First-principles data

Ta [Im-3m], Re migration by the vacancy mechanism, path: the lowest for long-range travel, on Ta's site, paired with a vacancy of Ta / RPBE (remark: the same calculation in PBEsol missed its lab check) / activation volume for migration (positive when the barrier increases with pressure) 1.4 Å3 / dE_m/dε for in-plane biaxial strain, (110) plane (ε > 0 in tension, min. over orientations) -17 meV/% / maximum ∂E$_{m}$/∂ε$_{biax}$ over orientations, (110) plane, tensile strain positive -15 meV/% / strain derivative of the migration barrier for uniaxial stress along [100] (tensile strain positive) -4 meV/%